DFT results

With PBEsol, we obtain for Dy-substituted polar orthorhombic ZrO2 with Dy on 6.25% of cation sites and 1.56% of the O sites vacant to compensate it (zero stress, single Zr30Dy2O63 SQS, lowest-energy unconstrained switching path found, 32 f.u. reversed) (remark: not checked against measurements) a ferroelectric switching barrier of 27.4 meV per formula unit. Calculations on Ce-substituted Pca2₁ HfO2, 6.25% of cation sites (epitaxially strained to the (111) plane of the polar phase at +2% biaxial strain, in its own lowest-energy orientation, single Hf30Ce2O64 SQS) with HSE06 on r2SCAN+rVV10 geometries (remark: not checked against measurements) yield a highest occupied energy level vs. that of the ferroelectric Pca2_1 film, aligned on the anions of 0.00 eV and a lowest unoccupied level relative to that of the polar Pca21 film, aligned at the anions of 0.00 eV. Calculations on 4H-SiC (P63mc) doped with gallium to 1.3×10²¹ cm⁻³ (2.78% of the silicon sites) (r2SCAN cell dimensions of the dopant-free crystal, periodic neutral dopants, h site 4-fold coordinated by C, local point group 3m, spin-orbit effects excluded) with r2SCAN (remark: not checked against measurements; another form is close in energy, and other methods may prefer it) yield an EV − EF (undoped host with the same number of holes in jellium) of 0.196 eV. With r2SCAN+rVV10//rev-vdW-DF2, we obtain for the reaction CH3NC* → CH2NC* + H* on Rh(111) (remark: not checked against measurements; the slab's lower magnetic state isn't used) a reaction energy E_rxn, non-interacting separate adsorbates of 0.13 eV. With r2SCAN+rVV10, we obtain for the reaction B-C + NH3 → B-NH2 + H-C of one molecule with one B-C bond in H-containing amorphous SiBCN (8 at.% H, simulated as Si28B24N54C8H10) (at one 1.57 Å bond picked as typical, with the attacked B bonded to 2 N and 1 C, and the leaving C to 2 B and 2 Si at angles of 108°, 113° and 114° to the bond, before the molecule comes) (remark: the glass is a bond-switching model) a Bader charge on the attacked B atom of 2.14 e and an AIM charge on the departing carbon atom of -2.72 e. With r2SCAN+rVV10 with PBEsol's Born charges and ε∞, we obtain for a superlattice of alternating (110) layers of rock-salt MgO and BeO (3 and 1 cation planes in turn, stress-free, space group Pm, pseudocubic axes a ≤ b, single domain at 0 K and fixed strain) (remark: not checked against measurements; r2SCAN+rVV10 misses the rise in permittivity seen in real (Be,Mg)O films) an effective dielectric permittivity across the layers for a field swing of ±1 MV/cm of 8.09, a polarization change ΔP⊥ under 1 MV/cm applied normal to the layers of 0.63 μC/cm2 and a dielectric energy density under a field of 1 MV/cm applied normal to the layers of 0.31 J/cm³. With rev-vdW-DF2, we obtain for the reaction SiI3N(CH3)2* → SiI2N(CH3)2* + I* on Si-terminated TaSi2(10-12) a dTS(Si-I), breaking bond of 2.69 Å, a magnitude of the TS imaginary frequency with the slab atoms held fixed of 46 1/cm, a q_ads(TS), net Bader charge of -0.42 e and a zero-point energy contribution to the forward activation barrier of -0.01 eV. Calculations on the gas-phase dissociative ionization e⁻ + AlCp → Al + Cp⁺ + 2 e⁻ with r2SCAN-D4//ωB97X-D3(BJ) (remark: not checked against measurements) yield a reaction threshold energy from thermochemistry at 0 K of 12.10 eV. With r2SCAN-D4//ωB97X-D3(BJ), we obtain for the gas-phase dissociative ionization e⁻ + Ge(allyl)Me3 → Ge(allyl)Me2 + CH3⁺ + 2 e⁻ (remark: not checked against measurements) a reaction threshold energy from thermochemistry at 0 K of 13.27 eV. With rev-vdW-DF2, we obtain for the band of the antisymmetric deformation of CH3 bonded to N (mixed with the antisymmetric deformation of CH3 bonded to C; the lower in wavenumber of 2 such; one mode per cell) at the reacting site after the step Si-H* + Hf(NEtMe)4 → Si-NEtMe* + HfH(NEtMe)3 on (2×1)-reconstructed Si(100) surface with each dimer atom capped by a single H (A_cell = 1.2 nm²) (remark: not checked against measurements; the product may have lower forms) a per-cell infrared absorption intensity for light polarized normal to the surface of 0.4 km/mol. With RPBE ΔSCF on r2SCAN+rVV10 geometries, we obtain for a Hf atom (bonded to 4 Br, and to 2 O of the surface) of intact adsorbed HfBr4 on Mo(110), with half a layer of O in threefold hollows (2×1) (coverage 0.89 per nm²) (remark: not checked against measurements; partly dissociated, with a bond stretched by over 18%; less sure for a transition metal in a compound) a ΔBE(Hf 4f7/2) vs. Hf bonded to 4 Br in gas-phase HfBr4, after adding the work function Φ of the adsorbate-free surface of -2.43 eV. With r2SCAN+rVV10, we obtain for B-doped wurtzite Al0.67Sc0.33N with B on 2.08% of cation sites (σ = 0, single SQS configuration, Al31Sc16BN48) a mean BEC of Al perpendicular to c of 2.64 e, an average Born effective charge of Al, ∥ c of 2.79 e, a mean BEC of Sc perpendicular to c of 3.01 e, an average Born effective charge of Sc, ∥ c of 3.26 e, a mean BEC of B perpendicular to c of 2.28 e and an average Born effective charge of B, ∥ c of 2.73 e. Calculations on Bi lattice diffusion in face-centred cubic Cu with r2SCAN (remark: this method missed its lab check) yield an activation energy of diffusion, Ea, with any defect formation energy included of 1.46 eV. Calculations on an O atom (neighbours Ga at 1.95 Å (which has 4 O), Zn at 2.04 Å (4 O), Zn at 2.07 Å (5 O), In at 2.10 Å (5 O)) in amorphous InGaZnO4 (defect-free, quenched sample 1, 1 eV broadening, energy scale calibrated to ZnO's measured peak) with r2SCAN with half a core hole (remark: such values missed their lab check; a learned potential made the glass) yield a leading-edge position of the O K-edge XAS at σ_abs = 0.25 Mb of 531.75 eV, a center of mass of the O K-edge XAS spectrum between 528 and 548 eV of 538.86 eV, an energy of the 1st of 2 peaks in the oxygen K-edge X-ray absorption spectrum of 534.9 eV and an E_peak (O K-edge XAS, 2nd of 2 peaks) of 540.1 eV. With ωB97M-V//ωB97X-D3(BJ), we obtain for the gas-phase dissociation MoCpF2⁺ → MoCpF⁺ + F (remark: not checked against measurements; a ground state's spin is unsure) an E_diss at 0 K of 4.41 eV. Calculations on tetragonal P42/nmc ZrO2 with Sr and Mo substituting 6.25% and 6.25% of the cations, respectively (σ = 0, single SQS configuration, Zr28Sr2Mo2O64) with PBEsol (remark: not checked against measurements) yield an ε∞ (mean) of 5.59. Calculations on the reaction SiCl2SiCl3* → SiCl3* + SiCl2* on Si-terminated C54-TiSi2(111) precovered with 8.8 Si per nm² (1.36 nm² cell) with RPBE//rev-vdW-DF2 (remark: the barrier may be too high, as the path starts above the reactants' lowest state) yield an activation barrier relative to the adsorbed reactant of 1.27 eV, a reverse barrier height, Eb,rev, from products at infinite separation on the surface of 1.41 eV and an ETS(covered) − ETS(clean), both relative to the gas phase of 0.60 eV. With r2SCAN, we obtain for a Si vacancy near the interface of SiO2 on the polar faces of 4H-SiC (0.7 Å into the 4H-SiC from interface 1, the Si face, (0001), of 4H-SiC against SiO2, at a site bonded to 3 C + 1 O, Fermi level at the VBM of 4H-SiC, against Si) (remark: one site in one model; includes a wider rearrangement of the stack; its rebonding leaves an atom further out short of a bond; a broken-symmetry spin state; not checked against measurements) a defect formation energy in charge state -1 of 8.76 eV. With rev-vdW-DF2, we obtain for CHOH adsorbed on Al-terminated γ-TiAl(110) (remark: some starts fell apart, so it may be short-lived) a net Bader charge of the adsorbate of -1.70 e, a ΔWF on adsorption, 1.37 nm² per adsorbate of -0.14 eV and a largest harmonic frequency of the adsorbed species of 3486 1/cm. Calculations on O vacancy near the amorphous Al2O3/amorphous In3GaZn2O8 interface (6.6 Å into the amorphous In3GaZn2O8 from interface 2, total charge 0, reaction: the O vacancy + H2 → 2 H on its cations) with RPBE (remark: one path at one site in one model; the H2 is bound to the site; an end point may not be fully relaxed; not checked against measurements) yield a FS energy referenced to the separated reactants, neutral site and gas-phase H2 of 1.36 eV. With PBEsol, we obtain for wurtzite-type AlN with zinc substituted on 8.33% and silicon on 8.33% of the cation sites ((0001) layer biaxially strained by +3%, one quasi-random Al40Zn4Si4N48 structure, one polar domain) (remark: the same calculation in r2SCAN+rVV10 missed its lab check) a d33,f (clamped film, out-of-plane) of 8.10 pm/V. Calculations on a free-standing (101) film of 12 cation layers cut from polar orthorhombic (Pca21) ZrO2 (polar axis c, with 3 H2O taken up on each face and 1 × (H⁺ taken off on the positive face and H⁺ added on the negative face) per 37 Å² cell) with r2SCAN+rVV10 (remark: not checked against measurements) yield an ECN of cation layer 7 from the P+ surface of 6.8, an ECN of cation layer 8 from the P+ surface of 6.8, an ECN of cation layer 9 from the P+ surface of 6.8, an ECN of cation layer 10 from the P+ surface of 6.7, an ECN of cation layer 11 from the P+ surface of 6.6 and an ECN of cation layer 12 from the P+ surface of 6.4. With collision theory for hard spheres 5 Å across, we obtain for the gas-phase reaction MoCl5 + Si(O)(OSiH3)2 → Mo(OSiCl(OSiH3)2)Cl4 (second reactant: a molecular model of a silanone, which is an Si=O; surface modeled: silica) (remark: not checked against measurements; no saddle was found, and the real rate may be far lower) a log10 k∞ at 100 °C (upper limit, k∞ in cm³ molecule⁻¹ s⁻¹) of -9.6, a log10 k∞ at 200 °C (upper limit, k∞ in cm³ molecule⁻¹ s⁻¹) of -9.6, a log10 k∞ at 300 °C (upper limit, k∞ in cm³ molecule⁻¹ s⁻¹) of -9.5 and a log10 k∞ at 400 °C (upper limit, k∞ in cm³ molecule⁻¹ s⁻¹) of -9.5. With LAK on r2SCAN geometries, we obtain for a Zn atom (bonded to 5 O; 2.73 Å from the defect) at interstitial H (charge -1; as H on metal; nearest metals In at 1.7 Å, Ga at 2.6 Å, Zn at 2.7 Å, Ga at 2.8 Å and Zn at 3.1 Å) in amorphous In-Ga-Zn oxide (In:Ga:Zn = 2:1:3) (remark: such values missed their lab check; a learned potential made the glass; usually not the lowest form at this charge; includes a lasting rearrangement of the glass) a ⁶⁷Zn quadrupole coupling constant (C_Q) of 25.6 MHz.